At the r2SCAN level, Ge2 K2 O6 Zn1 in C222₁ (at a temperature of 300 K) shows a 3rd-order/2nd-order force ratio in percent for thermal displacements with classical statistics of 17, a four-phonon scattering as a percentage of all scattering of heat-carrying phonons of 28 and a percentage contribution of tunneling to thermal conductivity of 41.
According to r²SCAN+U, Ba1 Mn1 O4 Sr1 in I4mm has an rms thermal displacement of O atoms parallel to c at 298 K of 0.080 Å and a root mean square atomic displacement (O, ⊥ c, 298 K) of 0.079 Å.
According to r²SCAN and r²SCAN+rVV10, Rb2Si2S5 in C2/c has an ε_∞ of 3.52, an ionic contribution to the dielectric constant of 2.83, a refractive index n of 1.88, a birefringence of 0.016, a normal-incidence reflectance below the band gap of 0.093 and an electronic polarizability volume of 26.8 Å³ per formula unit.
At the HSE06 level, O4 S1 Te1 in Cc shows an ε_∞ of 3.76, a refractive index n of 1.94, a birefringence of 0.242, a normal-incidence reflectance below the band gap of 0.102 and an electronic polarizability volume of 10.4 Å³ per formula unit.